Calculated properties

Calculations on methoxo(methyl)bis(methylcyclopentadienyl)hafnium adsorbed on a full inhibitor layer of acetylacetone (enol) (bound by Hacac → C5H7O2* + ½ H2; 2.5 per nm²), less one molecule per cell, on clean (0001) surface of ruthenium (1.57 nm² surface unit cell, gas-phase pressure of 10 Pa) with transition-state theory on r²SCAN+rVV10 (remark: not checked against measurements; with estimated vibrations) yield a log10 of the equilibrium fractional coverage by the intact molecule at 250 °C, ignoring reactions of -3.3.
With transition-state theory on optB88-vdW//r²SCAN+rVV10, we obtain for WF6 adsorbed on O-terminated TiN(111) with 1 ML O on the sites of the next N layer and H on 1/3 of the O atoms (0.93 nm² surface unit cell, gas-phase pressure of 10 Pa) (remark: not checked against measurements; crowded by its periodic images; the adsorbed molecule is an ion) a log10 of the equilibrium fractional coverage by the intact molecule at 250 °C, ignoring reactions of -3.2.